DFT results

When Rh_{In} in ordered In0.5Al0.5P (space group P-4m2) is calculated with HSE06 hybrid DFT, the minimum Rh–P interatomic distance in charge state +2 is 2.28 Å, the magnitude of the Rh displacement from its lattice site for defect charge +2 is 0.02 Å, the minimum Rh–P interatomic distance in charge state +1 is 2.31 Å, the magnitude of the Rh displacement from its lattice site for defect charge +1 is 0.02 Å, the minimum Rh–P interatomic distance in charge state 0 is 2.32 Å and the magnitude of the Rh displacement from its lattice site for defect charge 0 is 0.04 Å.